Calculated properties

## bare m-HfO2(001) surface, ordered monolayer of the alcohol C10H5F17O (R-OH → RO* + H*, R = 1H,1H,2H,2H-perfluorodecyl, H* on a surface anion)
BEEF-vdW on rev-vdW-DF2 geometries results
remark: not checked against measurements; the surface may rebuild to a lower form; a small difference, which magnifies errors
incremental reaction energy per added molecule (2.53 → 3.79 nm⁻², negative if exothermic): -2.1 eV

## alpha-Al2O3 (space group #167), Al interstitial, charge state -1, C1 symmetry
RPBE at r2SCAN's lattice results
remark: the structure may be metastable in r2SCAN
average distance between the defect Al atom and 3 neighboring O atoms: 1.924 Å

## rhombohedral Bi2Te3 (space group #166), Si in an interstitial position, chemical potentials referenced to the elemental phases
HSE06 results
remark: a lower state may be missing; not checked against measurements
defect formation enthalpy with the Fermi energy at midgap: 1.26 eV
thermodynamically stable charge state at E_F = E_VBM + E_g/2: 2 e
charge-state +4 formation energy (E_F at the VB maximum): -0.28 eV
charge-state +2 formation energy (E_F at the VB maximum): 0.40 eV

## vacuum-separated ZrO2 (111) slab containing 5 cation planes and constructed from the cubic structure (space group Fm-3m), 2 H2O adsorbed on each surface per 45 Å² cell
r2SCAN+rVV10 results
remark: not checked against measurements; the film left that phase as it relaxed, and what it became depends on the search
mean cation–anion bond length in cation layer 1 (numbered from the surface, average of the two faces): 2.130 Å
mean cation–anion bond length in cation layer 2 (numbered from the surface, average of the two faces): 2.136 Å
mean cation–anion bond length in cation layer 3 (numbered from the surface, average of the two faces): 2.140 Å

## reaction Al(CH3)3* → Al(CH3)2* + CH3* on Rh(111) precovered with 1.3 hfac per nm², 1.57 nm² cell, hfac: hexafluoroacetylacetonate
harmonic transition-state theory on r2SCAN+rVV10//rev-vdW-DF2 results
remark: the same calculation in rev-vdW-DF2 missed its lab check on clean surfaces' barriers; the slab's lower magnetic state isn't used; may be too fast, as any rise to the separated fragments isn't counted
log₁₀ of the reaction probability per gas-surface collision at 300 °C, without blocking by the layer: 0.0

## gaseous Nb(O)H(OiPr)2, name: hydridodiisopropoxooxoniobium
r2SCAN-D4//ωB97X-D3(BJ) results
remark: not checked against measurements
VIE: 9.46 eV
adiabatic ionisation energy to the rearranged cation: 7.07 eV
electron affinity (adiabatic): 0.43 eV
vertical electron detachment energy of the anion: 1.17 eV

## C at an interstitial site near the interface of nitrided SiO2 on 4H-SiC(11-20), 2.3 Å into the 4H-SiC from interface 2, bonded to 1 C + 1 N + 1 Si at charge +2, bonded to 4 Si at charge -1, Fermi level at the VBM of 4H-SiC, against graphite
HSE06 results
remark: one site in one model; the defect moves or rebonds away from this site; its depth differs with its charge; not checked against measurements
formation energy (q = -1): 7.34 eV

## amorphous indium gallium zinc oxide with an atomic ratio of In:Ga:Zn = 1:3:2, Zn atom (bonded to 4 O; to 5 O without the defect; 2.16 Å from the defect) at an O vacancy holding one H (charge +1; as H on metal; the missing O was bonded to 2 Ga and 1 Zn; nearest metals Ga at 1.8 Å, Ga at 1.9 Å, Zn at 2.2 Å, Ga at 2.9 Å and Zn at 3.4 Å)
HSE06 on r2SCAN geometries results
remark: such values missed their lab check; a learned potential made the glass
C_Q(⁶⁷Zn): 51.2 MHz

## aqueous cleavage of the Si-O bond of Si(OH)3-OSO2OH (a cluster model of SiO2 in sulfuric acid) by HO2⁻ (keeping its O-O bond), 3 additional explicit H₂O, etchant at 1 mol L⁻¹, associative reaction path
ωB97M-V/C-PCM//B3LYP-D4 results
remark: this method missed its lab check
effective activation Gibbs energy at 25 °C (maximum rise above the lowest preceding minimum, reactants included): 58.1 kJ mol⁻¹
common logarithm of the transition-state theory (TST) rate per bond per second in 1 molar etchant at 25 °C: 2.6

## (111)-oriented polar orthorhombic Hf0.5Zr0.5O2 (space group Pca2_1) between short-circuited (0001)-oriented ruthenium electrodes, 6 cation planes thick, ordered alloy, hcp Ru strained to fit the film, abrupt single-domain model, polarization counted from cubic fluorite, with Mg in place of all the outermost cations and 1 O removed for each outermost cation at its top interface, polarized away from the top interface
r2SCAN+rVV10 results
remark: the same calculation in HSE06 missed its lab check
electron barrier height for polarization directed away from the interface: 2.87 eV
Schottky barrier for electrons Φ_Bn (P toward the contact): 1.96 eV
hole Schottky barrier height with polarization pointing away from the interface: 1.70 eV
Schottky barrier for holes Φ_Bp (P toward the contact): 2.60 eV

## MoC (space group P-6m2), Zn migration by the interstitial mechanism
r²SCAN results
q_Bader(Zn) at the transition state: 0.13 e
m_Zn at the TS: 0 μB
relaxation volume at the saddle point: 15.2 Å3
shortest Zn-C interatomic distance at the saddle point: 2.04 Å
shortest Zn-Mo interatomic distance at the saddle point: 2.25 Å

## HfAu3 (space group Pmmn), with the a axis shorter than b
LAK results
remark: not checked against measurements
specific Sharvin conductance, (111) plane: 0.517 ×10¹⁵ S/m²
ballistic conductance per area, mean over all planes: 0.534 ×10¹⁵ S/m²

## perovskite BaZrO3 with 6 Hf for Zr in 8 formula units, one quasi-random cell, stress-free, space group P4/mmm
DD-PBE0 on r2SCAN+rVV10 geometries results
remark: not checked against measurements
theoretical band gap E_g: 5.40 eV

## ZnF2 (110) surface, top Zn atom (originally bonded to 5 F) carrying 1 acnac (the surface has 1 F fewer; acnac = 4-iminopent-2-en-2-olate), periodic surface cell, 1.65 nm² in area
r2SCAN+rVV10 results
atomic charge of Zn from Bader analysis: 1.47 e
Σq_Bader over the ligands: -0.56 e
outward movement of the Zn atom: 0.20 Å
smallest bond length linking the zinc atom to the surface: 2.05 Å
residual coordination number of the Zn atom to the surface: 5

## a-SiO2 with 4.1 F atoms/nm², etch step (*O)2SiF2 + HF(g) + H2O(g) → (*O)SiF3 + *OH + H2O(g) (HF breaking the Si-O back bond, with H2O as the proton's relay; once the site has reacted with 1 HF), site: Si, initial bonds: F 1.56 Å, F 1.57 Å, O 1.60 Å, O 1.60 Å, bond broken: 1.60 Å, cell area: 1.45 nm²
rev-vdW-DF2//r2SCAN+rVV10 results
remark: not checked against measurements; one patch of a glass that a learned potential made; one site of one small amorphous model; the surface is metastable, as it has a lower form
co-adsorption energy of the two reactant molecules (negative if bound): -0.91 eV
reaction energy ΔE_r (free reactants → free products): -0.63 eV
reaction energy from separated reactants to adsorbed products: -1.14 eV
energy required to desorb the volatile reaction product: 0.51 eV

## initially bare GaN(10-10), after adsorbing 8.1 F per nm², 0.99 nm² cell
r2SCAN+rVV10 results
remark: a rebuilt layer, which a real surface needn't reach
change in the vacuum level from the unmodified surface, with potentials aligned deep in the slab: 1.76 eV

## β-Ga2O3 (space group C2/m), Zr on Ga's site next to a vacancy of O, on the Ga site with 6 O neighbours at a mean 2.00 Å and the O site with 3 Ga neighbours at a mean 1.87 Å, net spin 1 μB at charge +2 and 0 μB at charge +1, in a metastable form at charge +2
HISS results
remark: one charge is never the lowest (negative U); the pair isn't bound at some charges; the host also self-traps holes; such values missed their lab check
emission bandwidth at 0 K for hole capture by a center of charge +1: 0.53 eV

## the aqueous oxidation of the Si-H bond of Si(SiH3)3-H (a cluster model of silicon) by HOCl, 3 further explicit waters, etchant at 1 mol/L, one-step oxidation
PBE0-D3(BJ)/SMD//B3LYP-D4 results
remark: this method missed its lab check; only the oxidant's O transfer was searched, and its Cl transfer may be much faster
common logarithm of the transition-state theory (TST) rate per bond per second in 1 molar etchant at 25 °C: -7.1

## gaseous Hhfac, name: hexafluoroacetylacetone (enol)
G0W0@ωB97X-D3(BJ)//ωB97X-D3(BJ) results
binding energy of occupied level 1, counted from the highest, with levels of like energy grouped: 10.7 eV
binding energy of occupied level 2, counted from the highest, with levels of like energy grouped: 11.6 eV
binding energy of occupied level 3, counted from the highest, with levels of like energy grouped: 14.6 eV
binding energy of occupied level 4, counted from the highest, with levels of like energy grouped: 15.4 eV
binding energy of occupied level 5, counted from the highest, with levels of like energy grouped: 15.5 eV
binding energy of occupied level 6, counted from the highest, with levels of like energy grouped: 15.8 eV

## a Ge dangling bond (backed by two Si and one Ge) near the interface of SiO2 on relaxed Si0.75Ge0.25(001), 1.4 Å into the Si0.75Ge0.25 from interface 1, total charge 0, reaction: Ge• + HF → Ge-F + H
HSE06 results
remark: one path at one site in one model; not checked against measurements
E(separated products) − E(separated reactants): 1.48 eV

## Zn at the Ir(111)/TiN(111) coincidence interface with N-terminated TiN, areal solute density 1/1.02 nm⁻², commensurate 16:13 surface cells, θ = 13.9°, ε(TiN) = 0.8%, 0.8%
RPBE results
remark: not checked against measurements; an idealized interface, with no sites tried inside the TiN
segregation energy at the preferred site with respect to the substitutional position in bulk Ir (negative = exothermic): -0.70 eV

## hafnon (HfSiO4), substitutional C impurity at the Hf site, chemical potentials referenced to the elemental phases
HSE06 results
remark: a hybrid suits this metal reservoir poorly; not checked against measurements
charge-state +4 formation energy (E_F at the VB maximum): 10.69 eV
charge-state +2 formation energy (E_F at the VB maximum): 11.68 eV
charge-state +1 formation energy (E_F at the VB maximum): 12.79 eV
charge-state -1 formation energy (E_F at the VB maximum): 17.93 eV
charge-state -2 formation energy (E_F at the VB maximum): 22.77 eV
charge-state -3 formation energy (E_F at the VB maximum): 28.46 eV

## reaction CH3CCH* → CH3CC* + H* on Al-terminated D023-ZrAl3(110)
rev-vdW-DF2 results
remark: this method missed its lab check
forward activation barrier from the adsorbed reactant: 1.73 eV
apparent activation barrier, referenced to the gas-phase reactant: -0.64 eV

## gas-phase dissociation TeMe(OSiMe3) → Te(OSiMe3) + CH3
CCSD(T)//ωB97X-D3(BJ) results
remark: not checked against measurements
energy required to break the bond at T = 0 K: 2.23 eV